Within r2SCAN+rVV10, triclinic CrNb₂Te₂Se₄ [P1] is found to have an electrons per atom (filled shells, Cr 3d) of 5.1, a band centre from the Fermi level (filled shells, Cr 3d) of -1.76 eV, an electrons per atom (filled shells, Nb 4d) of 4.1, an electrons per atom (filled shells, Te 5s) of 1.8, a band centre from the Fermi level (filled shells, Te 5s) of -11.05 eV and an electrons per atom (filled shells, Te 5p) of 4.2.
hexagonal LaIr₃Ga₂ [P6/mmm] was studied in DFT-r2SCAN, where its electrons per atom (filled shells, La 5d) equals 2.0, its band centre from the Fermi level (filled shells, La 5d) equals -2.85 eV, its electrons per atom (filled shells, La 4f) equals 0.2, its band centre from the Fermi level (filled shells, La 4f) equals -1.90 eV, its electrons per atom (filled shells, Ir 5d) equals 8.0 and its band centre from the Fermi level (filled shells, Ir 5d) equals -2.60 eV.
Within DFT-r2SCAN, orthorhombic K₃B₅O₈(OH)₂ [Fdd2] is found to have an electrons per atom (filled shells, K 3p) of 6.0, a band centre from the valence band top (filled shells, K 3p) of -11.09 eV, an electrons per atom (filled shells, H 1s) of 0.4, a band centre from the valence band top (filled shells, H 1s) of -6.50 eV, an electrons per atom (filled shells, B 2p) of 1.1 and a band centre from the valence band top (filled shells, B 2p) of -4.57 eV.
tetragonal SrSn₂Sb [P4/mmm] was studied in r2SCAN+rVV10, where its electrons per atom (filled shells, Sn 5s) equals 1.7, its band centre from the Fermi level (filled shells, Sn 5s) equals -6.83 eV, its electrons per atom (filled shells, Sn 5p) equals 2.6, its band centre from the Fermi level (filled shells, Sn 5p) equals -2.73 eV, its electrons per atom (filled shells, Sb 5s) equals 1.8 and its band centre from the Fermi level (filled shells, Sb 5s) equals -9.19 eV.
Within r2SCAN+rVV10, rhombohedral Bi₃AsTe₃S₃ [R3m] is found to have an electrons per atom (filled shells, Bi 6s) of 2.0, a band centre from the valence band top (filled shells, Bi 6s) of -10.48 eV, an electrons per atom (filled shells, Bi 6p) of 2.4, an electrons per atom (filled shells, As 4s) of 1.9, a band centre from the valence band top (filled shells, As 4s) of -10.59 eV and an electrons per atom (filled shells, As 4p) of 2.8.
trigonal Co₂IrSb₆ [P-31m] was studied in DFT-r2SCAN, where its electrons per atom (filled shells, Co 3d) equals 8.1, its band centre from the Fermi level (filled shells, Co 3d) equals -1.55 eV, its electrons per atom (filled shells, Ir 5d) equals 8.2, its band centre from the Fermi level (filled shells, Ir 5d) equals -2.82 eV, its electrons per atom (filled shells, Sb 5s) equals 1.7 and its band centre from the Fermi level (filled shells, Sb 5s) equals -9.18 eV.
Within r2SCAN+U, orthorhombic NiCo₂O₄ [Imma] is found to have an electrons per atom (filled shells, Ni 3d) of 8.1, a band centre from the valence band top (filled shells, Ni 3d) of -3.24 eV, an electrons per atom (filled shells, Co 3d) of 7.2, a band centre from the valence band top (filled shells, Co 3d) of -2.18 eV, an electrons per atom (filled shells, O 2p) of 5.1 and a band centre from the valence band top (filled shells, O 2p) of -3.80 eV.
Within DFT-r2SCAN, trigonal Sr₃Au₄Zn₂In₂ [P-3m1] is found to have an electrons per atom (filled shells, In 5p) of 2.2 and a band centre from the Fermi level (filled shells, In 5p) of -2.84 eV.
Within r2SCAN+rVV10, tetragonal LaFeP [P4/nmm] is found to have an electrons per atom (filled shells, La 5d) of 2.3, a band centre from the Fermi level (filled shells, La 5d) of -2.00 eV, an electrons per atom (filled shells, La 4f) of 0.2, a band centre from the Fermi level (filled shells, La 4f) of -1.83 eV, an electrons per atom (filled shells, Fe 3d) of 7.0 and a band centre from the Fermi level (filled shells, Fe 3d) of -1.92 eV.
Within DFT-r2SCAN, orthorhombic ZrZnIn [Cmmm] is found to have an electrons per atom (filled shells, In 5p) of 2.5 and a band centre from the Fermi level (filled shells, In 5p) of -2.83 eV.
Within DFT-r2SCAN, orthorhombic SrLa₃Co [Cmmm] is found to have an electrons per atom (filled shells, La 5d) of 2.3, a band centre from the Fermi level (filled shells, La 5d) of -1.35 eV, an electrons per atom (filled shells, La 4f) of 0.1, a band centre from the Fermi level (filled shells, La 4f) of -1.29 eV, an electrons per atom (filled shells, Co 3d) of 7.9 and a band centre from the Fermi level (filled shells, Co 3d) of -1.90 eV.
triclinic C₂₆H₃₄Cl₄NOPPd [P1] was studied in r2SCAN+rVV10, where its electrons per atom (filled shells, C 2p) equals 2.9, its band centre from the valence band top (filled shells, C 2p) equals -4.50 eV, its electrons per atom (filled shells, P 3p) equals 2.8, its band centre from the valence band top (filled shells, P 3p) equals -3.25 eV, its electrons per atom (filled shells, O 2p) equals 4.3 and its band centre from the valence band top (filled shells, O 2p) equals -5.19 eV.
cubic Gd₃ZrO [Pm-3m] was studied in DFT-r2SCAN, where its electrons per atom (filled shells, Gd 5d) equals 2.1, its band centre from the Fermi level (filled shells, Gd 5d) equals -1.51 eV, its electrons per atom (filled shells, Gd 4f) equals 7.0, its band centre from the Fermi level (filled shells, Gd 4f) equals -5.24 eV, its electrons per atom (filled shells, Zr 4d) equals 2.8 and its band centre from the Fermi level (filled shells, Zr 4d) equals -0.99 eV.
Within DFT-r2SCAN, monoclinic Ta₄Cr₂Ge₃C₃ [C2/c] is found to have an electrons per atom (filled shells, Ta 5d) of 3.9, a band centre from the Fermi level (filled shells, Ta 5d) of -3.79 eV, an electrons per atom (filled shells, Cr 3d) of 5.0, a band centre from the Fermi level (filled shells, Cr 3d) of -2.54 eV, an electrons per atom (filled shells, Ge 4s) of 1.4 and a band centre from the Fermi level (filled shells, Ge 4s) of -9.26 eV.
orthorhombic Hf₂GaTe [Cmcm] was studied in r2SCAN+rVV10, where its electrons per atom (filled shells, Te 5s) equals 1.7, its band centre from the Fermi level (filled shells, Te 5s) equals -12.47 eV, its electrons per atom (filled shells, Te 5p) equals 4.3 and its band centre from the Fermi level (filled shells, Te 5p) equals -4.12 eV.
Within r2SCAN+rVV10, triclinic C₂₀H₁₆F₈I₄O₄ [P-1] is found to have an electrons per atom (filled shells, I 5p) of 4.8, a band centre from the valence band top (filled shells, I 5p) of -1.58 eV, an electrons per atom (filled shells, F 2p) of 5.2 and a band centre from the valence band top (filled shells, F 2p) of -6.18 eV.
tetragonal MnZn₂Ga [P4/mmm] was studied in DFT-r2SCAN, where its electrons per atom (filled shells, Ga 4p) equals 3.2 and its band centre from the Fermi level (filled shells, Ga 4p) equals -3.89 eV.
tetragonal K₂BaNb₂O₇ [I4/mmm] was studied in DFT-r2SCAN, where its electrons per atom (filled shells, K 3p) equals 6.0, its band centre from the valence band top (filled shells, K 3p) equals -11.95 eV, its electrons per atom (filled shells, Ba 5p) equals 5.9, its band centre from the valence band top (filled shells, Ba 5p) equals -10.12 eV, its electrons per atom (filled shells, Nb 4d) equals 2.6 and its band centre from the valence band top (filled shells, Nb 4d) equals -3.51 eV.
Within DFT-r2SCAN, tetragonal Ca₂Zn₃AlGe₄ [P-4m2] is found to have an electrons per atom (filled shells, Ge 4p) of 3.7 and a band centre from the Fermi level (filled shells, Ge 4p) of -3.44 eV.
orthorhombic IrPdSn₂ [Pmc2₁] was studied in DFT-r2SCAN, where its electrons per atom (filled shells, Sn 5p) equals 2.5 and its band centre from the Fermi level (filled shells, Sn 5p) equals -3.56 eV.
tetragonal La₂NiIr₄Sn₃ [P-4m2] was studied in DFT-r2SCAN, where its electrons per atom (filled shells, Ir 5d) equals 8.2, its band centre from the Fermi level (filled shells, Ir 5d) equals -2.58 eV, its electrons per atom (filled shells, Sn 5s) equals 1.3, its band centre from the Fermi level (filled shells, Sn 5s) equals -8.24 eV, its electrons per atom (filled shells, Sn 5p) equals 2.7 and its band centre from the Fermi level (filled shells, Sn 5p) equals -3.57 eV.
rhombohedral VFeCo₂ [R-3m] was studied in DFT-r2SCAN, where its electrons per atom (filled shells, V 3d) equals 3.9, its band centre from the Fermi level (filled shells, V 3d) equals -2.57 eV, its electrons per atom (filled shells, Fe 3d) equals 6.8, its band centre from the Fermi level (filled shells, Fe 3d) equals -2.77 eV, its electrons per atom (filled shells, Co 3d) equals 7.8 and its band centre from the Fermi level (filled shells, Co 3d) equals -2.41 eV.
Within DFT-r2SCAN, Ru5Rh4 [I4/mmm] is found to have an electrons per atom (filled shells, Ru 4d) of 7.1, a band centre from the Fermi level (filled shells, Ru 4d) of -3.16 eV, an electrons per atom (filled shells, Rh 4d) of 8.1 and a band centre from the Fermi level (filled shells, Rh 4d) of -3.16 eV.
trigonal Ba₃CeFe₂O₈ [P-3m1] was studied in r2SCAN+U, where its electrons per atom (filled shells, Ba 5p) equals 5.9, its band centre from the valence band top (filled shells, Ba 5p) equals -11.41 eV, its electrons per atom (filled shells, Ce 5d) equals 1.6, its band centre from the valence band top (filled shells, Ce 5d) equals -3.22 eV, its electrons per atom (filled shells, Ce 4f) equals 0.9 and its band centre from the valence band top (filled shells, Ce 4f) equals -1.70 eV.